DFT results

Sr-Cu-Al compound Sr2CuAl7 (space group I4/mmm); r2SCAN meta-GGA; density: 3.37 g/cm³; energy above competing phases: 1 meV/atom; cohesive energy: 3.56 eV/atom; states at Fermi level: 0.25 per eV per atom